ScPb<sub>2</sub>NbO<sub>6</sub> (space group No. 38) (-1% biaxial strain in the (100) plane) was studied in DFT-PBE, where its energy relative to the unstrained cell equals 1.508 meV/atom and its mean in-plane stress, positive in tension equals -1.473 GPa.